Crystal	System	Functional	Remark	Result
the gas-phase ion-pair formation e⁻ + Zr(OiPr)2 → Zr(OiPr)⁺ + OiPr⁻ + e⁻	-	PBE0-D3(BJ)//ωB97X-D3(BJ)	not checked against measurements; a ground state's spin is unsure	thermochemical threshold energy at 0 K 8.98 eV
bond scission in SiH2N(C(CH3)(NCH(CH3)2))(CH(CH3)2)* giving iPr-amd* + SiH2* on NiSi(111) with mixed Ni/Si termination	iPr-amd: N,N'-diisopropylacetamidinate	r2SCAN+rVV10//rev-vdW-DF2	the same calculation in rev-vdW-DF2 missed its lab check	activation barrier from the adsorbed reactant 0.72 eV